| Crystal | Symmetry | System | Functional | Remark | Result |
|---|---|---|---|---|---|
| As1 Cd4 Cu7 | Pnnm, No. 58 | r²SCAN meta-GGA geometry, axes labelled b, a, c from longest to shortest | LAK + Boltzmann transport with a constant mean free path | the same calculation in r2SCAN missed its lab check; a component's sign depends on the scattering that is assumed | ordinary weak-field Hall coefficient at 295 K (negative if electron-like) (field along a) -0.149 ×10⁻¹⁰ m³/C; ordinary weak-field Hall coefficient at 295 K (negative if electron-like) (field along b) -0.244 ×10⁻¹⁰ m³/C; ordinary weak-field Hall coefficient at 295 K (negative if electron-like) (field along c) 1.68 ×10⁻¹⁰ m³/C; ordinary weak-field Hall coefficient at 295 K (negative if electron-like) (averaged over directions) 0.429 ×10⁻¹⁰ m³/C |
| Ga1 Mg2 | P-62c, No. 190 | r2SCAN lattice parameters and atomic positions | r²SCAN + Boltzmann transport with a constant mean free path | this method missed its lab check; the bands' parts of the mean Hall coefficient nearly cancel, so unequal scattering could change even its sign | ordinary weak-field Hall coefficient at 295 K (negative if electron-like) (field along a) 0.198 ×10⁻¹⁰ m³/C; ordinary weak-field Hall coefficient at 295 K (negative if electron-like) (field along c) 2.60 ×10⁻¹⁰ m³/C; ordinary weak-field Hall coefficient at 295 K (negative if electron-like) (averaged over directions) 0.998 ×10⁻¹⁰ m³/C |
| L12 TiRh3 | - | r2SCAN lattice parameters and atomic positions | LAK + Boltzmann transport with a constant relaxation time | the same calculation in r2SCAN missed its lab check on Hall coefficients for a constant mean free path | ordinary weak-field Hall coefficient at 295 K (negative if electron-like) 2.06 ×10⁻¹⁰ m³/C |
| B4 C3 Ni4 Y3 | I4/mmm, No. 139 | r2SCAN lattice parameters and atomic positions | LAK + Boltzmann transport with a constant mean free path | the same calculation in r2SCAN missed its lab check | ordinary weak-field Hall coefficient at 295 K (negative if electron-like) (field along a) -6.73 ×10⁻¹⁰ m³/C; ordinary weak-field Hall coefficient at 295 K (negative if electron-like) (field along c) -7.58 ×10⁻¹⁰ m³/C; ordinary weak-field Hall coefficient at 295 K (negative if electron-like) (averaged over directions) -7.01 ×10⁻¹⁰ m³/C |
| PbTaS2 | P63/mmc | r2SCAN structure | PBEsol + Boltzmann transport with a constant mean free path | the same calculation in r2SCAN missed its lab check; may not be converged; so anisotropic that a polycrystal's value can lie far from the mean | ordinary weak-field Hall coefficient at 295 K (negative if electron-like) (field along a) 10.1 ×10⁻¹⁰ m³/C; ordinary weak-field Hall coefficient at 295 K (negative if electron-like) (field along c) 6.05 ×10⁻¹⁰ m³/C; ordinary weak-field Hall coefficient at 295 K (negative if electron-like) (averaged over directions) 8.73 ×10⁻¹⁰ m³/C |
| buckhornite (Pb2BiAuTe2S3) | - | at the r2SCAN equilibrium geometry, lattice constants ordered a < c < b | HSE06 + Boltzmann transport with a constant relaxation time | the same calculation in r2SCAN missed its lab check on Hall coefficients for a constant mean free path; without dispersion, so weakly bound layers or chains may lie too far apart; so anisotropic that a polycrystal's value can lie far from the mean; numerically unsure, as it hardly conducts in one direction | ordinary weak-field Hall coefficient at 295 K (negative if electron-like) (field along a) 4.43 ×10⁻¹⁰ m³/C; ordinary weak-field Hall coefficient at 295 K (negative if electron-like) (field along b) 8.96 ×10⁻¹⁰ m³/C; ordinary weak-field Hall coefficient at 295 K (negative if electron-like) (field along c) -36.7 ×10⁻¹⁰ m³/C; ordinary weak-field Hall coefficient at 295 K (negative if electron-like) (averaged over directions) -7.75 ×10⁻¹⁰ m³/C |
| IrTe2 (iridium ditelluride) | C2, No. 5 | r²SCAN meta-GGA geometry, axes labelled c, a, b from longest to shortest | r²SCAN with spin–orbit coupling + Boltzmann transport with a constant mean free path | the same calculation in r2SCAN missed its lab check; without dispersion, so weakly bound layers or chains may lie too far apart; the mean Hall coefficient's sign depends on the scattering that is assumed; so anisotropic that a polycrystal's value can lie far from the mean | ordinary weak-field Hall coefficient at 295 K (negative if electron-like) (averaged over directions) 4.96 ×10⁻¹⁰ m³/C |
| CrB-type VB | Cmcm | r2SCAN structure, axes c < a < b | LAK + Boltzmann transport with a constant mean free path | the same calculation in r2SCAN missed its lab check | ordinary weak-field Hall coefficient at 295 K (negative if electron-like) (field along a) -6.15 ×10⁻¹⁰ m³/C; ordinary weak-field Hall coefficient at 295 K (negative if electron-like) (field along b) -3.28 ×10⁻¹⁰ m³/C; ordinary weak-field Hall coefficient at 295 K (negative if electron-like) (field along c) -9.37 ×10⁻¹⁰ m³/C; ordinary weak-field Hall coefficient at 295 K (negative if electron-like) (averaged over directions) -6.27 ×10⁻¹⁰ m³/C |
| V3GeC | Cmcm | r2SCAN structure, axes a < c < b | HSE06 + Boltzmann transport with a constant relaxation time | the same calculation in r2SCAN missed its lab check on Hall coefficients for a constant mean free path; so anisotropic that a polycrystal's value can lie far from the mean | ordinary weak-field Hall coefficient at 295 K (negative if electron-like) (field along a) -1.28 ×10⁻¹⁰ m³/C; ordinary weak-field Hall coefficient at 295 K (negative if electron-like) (field along b) -0.088 ×10⁻¹⁰ m³/C; ordinary weak-field Hall coefficient at 295 K (negative if electron-like) (field along c) -9.04 ×10⁻¹⁰ m³/C; ordinary weak-field Hall coefficient at 295 K (negative if electron-like) (averaged over directions) -3.47 ×10⁻¹⁰ m³/C |
| Pt1 Sc2 | Pnma, No. 62 | r²SCAN meta-GGA geometry, axes labelled c, a, b from longest to shortest | r²SCAN with spin–orbit coupling + Boltzmann transport with a constant relaxation time | the same calculation in r2SCAN missed its lab check on Hall coefficients for a constant mean free path; so anisotropic that a polycrystal's value can lie far from the mean | ordinary weak-field Hall coefficient at 295 K (negative if electron-like) (field along a) -3.11 ×10⁻¹⁰ m³/C; ordinary weak-field Hall coefficient at 295 K (negative if electron-like) (field along b) -1.52 ×10⁻¹⁰ m³/C; ordinary weak-field Hall coefficient at 295 K (negative if electron-like) (field along c) 5.40 ×10⁻¹⁰ m³/C; ordinary weak-field Hall coefficient at 295 K (negative if electron-like) (averaged over directions) 0.253 ×10⁻¹⁰ m³/C |
| Ge3 Rh5 | Pbam, No. 55 | r²SCAN meta-GGA geometry, axes labelled b, a, c from longest to shortest | r²SCAN + Boltzmann transport with a constant relaxation time | this method missed its lab check on Hall coefficients for a constant mean free path; a component's sign depends on the scattering that is assumed | ordinary weak-field Hall coefficient at 295 K (negative if electron-like) (field along a) -0.801 ×10⁻¹⁰ m³/C; ordinary weak-field Hall coefficient at 295 K (negative if electron-like) (field along b) 2.39 ×10⁻¹⁰ m³/C; ordinary weak-field Hall coefficient at 295 K (negative if electron-like) (field along c) 0.091 ×10⁻¹⁰ m³/C; ordinary weak-field Hall coefficient at 295 K (negative if electron-like) (averaged over directions) 0.560 ×10⁻¹⁰ m³/C |
| Hg3 Zr1 | Pm-3m, No. 221 | r2SCAN lattice parameters and atomic positions | r²SCAN with spin–orbit coupling + Boltzmann transport with a constant relaxation time | the same calculation in r2SCAN missed its lab check on Hall coefficients for a constant mean free path; the lattice has imaginary phonons at 295 K in one or more functionals; the mean Hall coefficient's sign depends on the scattering that is assumed | ordinary weak-field Hall coefficient at 295 K (negative if electron-like) -5.69 ×10⁻¹⁰ m³/C |
| B6 C3 Nb7 | Cmmm, No. 65 | at the r2SCAN equilibrium geometry, lattice constants ordered a < c < b | LAK + Boltzmann transport with a constant relaxation time | the same calculation in r2SCAN missed its lab check on Hall coefficients for a constant mean free path; so anisotropic that a polycrystal's value can lie far from the mean | ordinary weak-field Hall coefficient at 295 K (negative if electron-like) (field along a) -9.57 ×10⁻¹⁰ m³/C; ordinary weak-field Hall coefficient at 295 K (negative if electron-like) (field along b) -9.31 ×10⁻¹⁰ m³/C; ordinary weak-field Hall coefficient at 295 K (negative if electron-like) (field along c) -5.27 ×10⁻¹⁰ m³/C; ordinary weak-field Hall coefficient at 295 K (negative if electron-like) (averaged over directions) -8.05 ×10⁻¹⁰ m³/C |
| orthorhombic osmium diboride | Pmmn, No. 59 | at the r2SCAN equilibrium geometry, lattice constants ordered a < c < b | r²SCAN with spin–orbit coupling + Boltzmann transport with a constant relaxation time | the same calculation in r2SCAN missed its lab check on Hall coefficients for a constant mean free path; the mean Hall coefficient's sign depends on the scattering that is assumed | ordinary weak-field Hall coefficient at 295 K (negative if electron-like) (field along a) 1.51 ×10⁻¹⁰ m³/C; ordinary weak-field Hall coefficient at 295 K (negative if electron-like) (field along b) 0.619 ×10⁻¹⁰ m³/C; ordinary weak-field Hall coefficient at 295 K (negative if electron-like) (field along c) 4.15 ×10⁻¹⁰ m³/C; ordinary weak-field Hall coefficient at 295 K (negative if electron-like) (averaged over directions) 2.09 ×10⁻¹⁰ m³/C |
| FeB-type titanium monosilicide | - | r2SCAN-optimized geometry with lattice parameters b < c < a | PBEsol + Boltzmann transport with a constant mean free path | the same calculation in r2SCAN missed its lab check; a component's sign depends on the scattering that is assumed | ordinary weak-field Hall coefficient at 295 K (negative if electron-like) (field along a) -7.78 ×10⁻¹⁰ m³/C; ordinary weak-field Hall coefficient at 295 K (negative if electron-like) (field along b) -19.9 ×10⁻¹⁰ m³/C; ordinary weak-field Hall coefficient at 295 K (negative if electron-like) (field along c) 1.50 ×10⁻¹⁰ m³/C; ordinary weak-field Hall coefficient at 295 K (negative if electron-like) (averaged over directions) -8.74 ×10⁻¹⁰ m³/C |
| Lu1 Ru1 | Pm-3m, No. 221 | - | r²SCAN + Boltzmann transport with electron-phonon scattering | this method missed its lab check on Hall coefficients for a constant mean free path | ordinary weak-field Hall coefficient at 295 K (negative if electron-like) 0.972 ×10⁻¹⁰ m³/C; phonon-limited Hall mobility at 295 K 14 cm²/(V s) |
| oP10-chromium tetraboride | - | r²SCAN meta-GGA geometry, axes labelled b, a, c from longest to shortest | PBEsol + Boltzmann transport with a constant mean free path | the same calculation in r2SCAN missed its lab check; so anisotropic that a polycrystal's value can lie far from the mean | ordinary weak-field Hall coefficient at 295 K (negative if electron-like) (field along a) -2.33 ×10⁻¹⁰ m³/C; ordinary weak-field Hall coefficient at 295 K (negative if electron-like) (field along b) -16.9 ×10⁻¹⁰ m³/C; ordinary weak-field Hall coefficient at 295 K (negative if electron-like) (field along c) 4.23 ×10⁻¹⁰ m³/C; ordinary weak-field Hall coefficient at 295 K (negative if electron-like) (averaged over directions) -5.01 ×10⁻¹⁰ m³/C |
| Pt3 Sb1 | I4/mmm, No. 139 | r2SCAN lattice parameters and atomic positions | PBEsol + Boltzmann transport with a constant relaxation time | the same calculation in r2SCAN missed its lab check on Hall coefficients for a constant mean free path; so anisotropic that a polycrystal's value can lie far from the mean | ordinary weak-field Hall coefficient at 295 K (negative if electron-like) (field along a) 18.8 ×10⁻¹⁰ m³/C; ordinary weak-field Hall coefficient at 295 K (negative if electron-like) (field along c) 21.1 ×10⁻¹⁰ m³/C; ordinary weak-field Hall coefficient at 295 K (negative if electron-like) (averaged over directions) 19.5 ×10⁻¹⁰ m³/C |
| Cu4 Sc3 Si4 | Immm, No. 71 | structure optimized with r2SCAN, axes chosen so that c > b > a | LAK + Boltzmann transport with a constant relaxation time | the same calculation in r2SCAN missed its lab check on Hall coefficients for a constant mean free path; a component's sign depends on the scattering that is assumed; so anisotropic that a polycrystal's value can lie far from the mean | ordinary weak-field Hall coefficient at 295 K (negative if electron-like) (field along a) 4.63 ×10⁻¹⁰ m³/C; ordinary weak-field Hall coefficient at 295 K (negative if electron-like) (field along b) -2.06 ×10⁻¹⁰ m³/C; ordinary weak-field Hall coefficient at 295 K (negative if electron-like) (field along c) 10.6 ×10⁻¹⁰ m³/C; ordinary weak-field Hall coefficient at 295 K (negative if electron-like) (averaged over directions) 4.40 ×10⁻¹⁰ m³/C |
| alpha-WB | I41/amd | r2SCAN structure | r²SCAN + Boltzmann transport with a constant mean free path | this method missed its lab check | ordinary weak-field Hall coefficient at 295 K (negative if electron-like) (field along a) -1.16 ×10⁻¹⁰ m³/C; ordinary weak-field Hall coefficient at 295 K (negative if electron-like) (field along c) -0.798 ×10⁻¹⁰ m³/C; ordinary weak-field Hall coefficient at 295 K (negative if electron-like) (averaged over directions) -1.04 ×10⁻¹⁰ m³/C |
| Hf3 Ni2 Si3 | Cmcm, No. 63 | structure optimized with r2SCAN, axes chosen so that c > b > a | PBEsol + Boltzmann transport with a constant relaxation time | the same calculation in r2SCAN missed its lab check on Hall coefficients for a constant mean free path | ordinary weak-field Hall coefficient at 295 K (negative if electron-like) (field along a) -1.84 ×10⁻¹⁰ m³/C; ordinary weak-field Hall coefficient at 295 K (negative if electron-like) (field along b) 2.53 ×10⁻¹⁰ m³/C; ordinary weak-field Hall coefficient at 295 K (negative if electron-like) (field along c) 7.07 ×10⁻¹⁰ m³/C; ordinary weak-field Hall coefficient at 295 K (negative if electron-like) (averaged over directions) 2.59 ×10⁻¹⁰ m³/C |
| Ca1 Sn1 Zn1 | P63/mmc, No. 194 | r2SCAN lattice parameters and atomic positions | HSE06 + Boltzmann transport with a constant mean free path | the same calculation in r2SCAN missed its lab check; its Fermi surface is small, so slight doping could change this greatly; the mean Hall coefficient's sign depends on the scattering that is assumed; so anisotropic that a polycrystal's value can lie far from the mean | ordinary weak-field Hall coefficient at 295 K (negative if electron-like) (field along a) -103 ×10⁻¹⁰ m³/C; ordinary weak-field Hall coefficient at 295 K (negative if electron-like) (field along c) -14.7 ×10⁻¹⁰ m³/C; ordinary weak-field Hall coefficient at 295 K (negative if electron-like) (averaged over directions) -73.7 ×10⁻¹⁰ m³/C |
| YZnGa | P63/mmc | r2SCAN structure | PBEsol + Boltzmann transport with a constant mean free path | the same calculation in r2SCAN missed its lab check; a component's sign depends on the scattering that is assumed | ordinary weak-field Hall coefficient at 295 K (negative if electron-like) (field along a) 1.66 ×10⁻¹⁰ m³/C; ordinary weak-field Hall coefficient at 295 K (negative if electron-like) (field along c) -0.354 ×10⁻¹⁰ m³/C; ordinary weak-field Hall coefficient at 295 K (negative if electron-like) (averaged over directions) 0.987 ×10⁻¹⁰ m³/C |
| In3 Pd5 | Pbam, No. 55 | r²SCAN meta-GGA geometry, axes labelled b, a, c from longest to shortest | PBEsol + Boltzmann transport with a constant relaxation time | the same calculation in r2SCAN missed its lab check on Hall coefficients for a constant mean free path; the mean Hall coefficient's sign depends on the scattering that is assumed | ordinary weak-field Hall coefficient at 295 K (negative if electron-like) (field along a) 0.103 ×10⁻¹⁰ m³/C; ordinary weak-field Hall coefficient at 295 K (negative if electron-like) (field along b) -0.077 ×10⁻¹⁰ m³/C; ordinary weak-field Hall coefficient at 295 K (negative if electron-like) (field along c) 1.03 ×10⁻¹⁰ m³/C; ordinary weak-field Hall coefficient at 295 K (negative if electron-like) (averaged over directions) 0.353 ×10⁻¹⁰ m³/C |